{"formula": "c-Si", "case": "interstitial F complexed with interstitial O, charge 0, spin 1/2, about Cs symmetry, nucleus: Si with 4 Si at 2.34 to 2.36 Å, 5.39 Å from the atom with the most spin, mean of 2 alike", "xc": "HSE06", "remark": "this charge is never the stable one", "net spin on the atom (in its Voronoi cell) [electrons]": 0.030, "net s spin on the atom (in its PAW sphere) [electrons]": 0.006, "net p spin on the atom (in its PAW sphere) [electrons]": 0.010}
{"formula": "monoclinic HfO2", "sg": "P21/c", "case": "Ni on Hf's site, charge -2, spin 1, about C1 symmetry, nucleus: Ni with 4 O at 1.97 to 2.20 Å, part of the defect and with the most spin", "xc": "PBEsol on HSE06 geometries", "net spin on the atom (in its Voronoi cell) [electrons]": 1.586}
{"formula": "rutile O2Sn", "case": "O-site C, charge -1, spin 1/2, about C2v symmetry, nucleus: Sn with 6 O at 1.99 to 2.08 Å, 4.72 Å from the atom with the most spin", "xc": "HSE06", "net spin on the atom (in its Voronoi cell) [electrons]": -0.001, "net s spin on the atom (in its PAW sphere) [electrons]": -0.001}
{"formula": "HfO4Zr", "sg": "Pc, #7", "case": "Hf-site Ti, polar orthorhombic phase, Hf and Zr in alternate (001) planes, charge +2, spin 1, about C1 symmetry, nucleus: Hf with 7 O at 2.11 to 2.22 Å, 3.28 Å from the atom with the most spin", "xc": "DD-PBE0 on HSE06 geometries", "remark": "a lower, rearranged state exists", "net spin on the atom (in its Voronoi cell) [electrons]": -0.008}
{"formula": "4H-CSi", "case": "C-site F complexed with a vacant Si site, 4H polytype, charge +1, spin 1, on the hexagonal site of Si and the quasi-cubic site of C, about Cs symmetry, nucleus: Si with 4 C at 1.83 to 1.91 Å, 1.83 Å from the atom with the most spin, mean of 2 alike, the higher in isotropic coupling's size of 2 such", "xc": "PBEsol on HSE06 geometries", "net spin on the atom (in its Voronoi cell) [electrons]": 0.008}
{"formula": "3C-GaP", "case": "vacant P site, charge +2, spin 1/2, about C3v symmetry, nucleus: Ga with 4 P at 2.35 to 2.39 Å, 3.66 Å from the atom with the most spin, mean of 3 alike", "xc": "r²SCAN on HSE06 geometries", "remark": "this charge is never the stable one", "net spin on the atom (in its Voronoi cell) [electrons]": 0.005}
{"formula": "β-N4Si3", "sg": "P63/m, #176", "case": "Si-site Mn, charge -2, spin 5/2, about Cs symmetry, nucleus: Si with 4 N at 1.64 to 1.75 Å, 2.94 Å from the atom with the most spin, mean of 3 alike", "xc": "DD-PBE0 on HSE06 geometries", "net spin on the atom (in its Voronoi cell) [electrons]": 0.016}
{"formula": "monoclinic O2Zr", "case": "Zr-site Fe, charge +1, spin 5/2, about C1 symmetry, nucleus: Fe with 6 O at 1.80 to 2.22 Å, part of the defect and with the most spin", "xc": "DD-PBE0 on HSE06 geometries", "net spin on the atom (in its Voronoi cell) [electrons]": 3.592}
{"formula": "c-In2O3", "case": "In-site Cr, charge +1, spin 1, on the In site with 6 O at a mean 2.19 Å, about C2 symmetry, nucleus: Cr with 6 O at 1.90 to 2.12 Å, part of the defect and with the most spin", "xc": "HSE06", "net spin on the atom (in its Voronoi cell) [electrons]": 2.068, "net s spin on the atom (in its PAW sphere) [electrons]": 0.023, "net p spin on the atom (in its PAW sphere) [electrons]": 0.021, "net d spin on the atom (in its PAW sphere) [electrons]": 2.041}
{"formula": "diamond-cubic Ge", "sg": "Fd-3m, #227", "case": "B-vacancy complex, at the measured lattice, charge 0, spin 1/2, about Cs symmetry, nucleus: Ge with 4 Ge at 2.45 to 2.47 Å, 2.47 Å from the atom with the most spin, mean of 2 alike", "xc": "PBEsol on HSE06 geometries", "remark": "sensitive to the k-mesh", "net spin on the atom (in its Voronoi cell) [electrons]": 0.040}
{"formula": "N2OSi2", "sg": "Cmc21, #36", "case": "Si-site Zn, charge 0, spin 1, about C1 symmetry, nucleus: Si with 1 O at 1.61 Å and 3 N at 1.71 to 1.73 Å, 1.73 Å from the atom with the most spin", "xc": "HSE06", "net spin on the atom (in its Voronoi cell) [electrons]": -0.002, "net s spin on the atom (in its PAW sphere) [electrons]": -0.004, "net p spin on the atom (in its PAW sphere) [electrons]": -0.008, "net d spin on the atom (in its PAW sphere) [electrons]": 0.003}
{"formula": "wurtzite AlN", "case": "interstitial C, charge +1, spin 1/2, about Cs symmetry, nucleus: Al with 4 N at 1.86 to 1.90 Å, 4.46 Å from the atom with the most spin, mean of 2 alike", "xc": "r²SCAN on HSE06 geometries", "net spin on the atom (in its Voronoi cell) [electrons]": 0.003}